Computed values

Task: estimate the r2SCAN+U result for Sr$_{16}$Ni$_{15}$MnO$_{48}$ [Cm, No. 8].
Answer: bulk modulus B$_0$ 95 GPa